First-principles data

Q: What does DFT (LDA) give for WCrSi4 in Cmmm, #65?
A: The θD^el is 695.1 K.